A neutral Rh-on-Al antisite (next to 8 Rh) in Rh3PtAl4 (space group P4/mmm) (32-atom cell, from the pure elements) was studied in DFT-HSE06 (remark: doubtful: it includes the strain energy of another functional's geometry), where its defect formation enthalpy ΔHf equals 3.25 eV.
A neutral Ga-on-Sc antisite (site 2 of 2) in Sc3Ga3Al2N8 (space group P-4) (32-atom cell, from the pure elements) was studied in PET-MAD-S 1.6 (machine-learned potential), where its defect formation enthalpy ΔHf equals 2.36 eV.
Within r2SCAN+rVV10, a neutral Fe vacancy (next to 1 Co, 4 Fe and 3 Ni) in Fe6CoNi (space group R-3m) (32-atom cell, from the pure elements) is found to have a defect formation enthalpy ΔHf of 2.28 eV.
A neutral Sb vacancy (V_Sb) (site 2 of 4) in trigonal In3AsSb2 (space group P3m1) (36-atom cell, from the pure elements) was studied in DFT-PBEsol (remark: doubtful), where its defect formation enthalpy ΔHf equals 1.90 eV.
A neutral native Se interstitial (Se_i) in rhombohedral Y8P3Se4S (space group R-3m) (32-atom cell, from the pure elements) was studied in PET-OMat-S (machine-learned potential), where its defect formation enthalpy ΔHf equals 2.69 eV.
Within rVV10, a neutral Se vacancy (V_Se) (site 2 of 3) in trigonal Hf2TaSe3Te3 (space group P3m1) (36-atom cell, from the pure elements) is found to have a defect formation enthalpy ΔHf of 3.86 eV.
Within SOGGA, a neutral P vacancy (V_P) (next to 2 Ga and 2 In) in tetragonal ordered In0.8Ga0.2P0.6Sb0.4 (space group I-4m2) (30-atom cell, from the pure elements) (remark: doubtful: it includes the strain energy of another functional's geometry) is found to have a defect formation enthalpy ΔHf of 2.46 eV.
Neutral Sn on the Si site (Sn_Si) (site 4 of 6) in monoclinic Sn2Si6C7Ge (space group Cm) (32-atom cell, from the pure elements) was studied in DFT-PBEsol, where its defect formation enthalpy ΔHf equals 2.05 eV.